Ir3Mo4Rh [I4/mmm]
functional: revTPSS
remark: doubtful: it includes the strain energy of another functional's geometry
mixing energy relative to MoIr and MoRh in the P4/mmm structure: -3.287 meV per atom

Mo2IrRh [P4/mmm]
functional: BLYP
remark: doubtful: it includes the strain energy of another functional's geometry
mixing energy relative to MoIr and MoRh in the P4/mmm structure: -7.755 meV per atom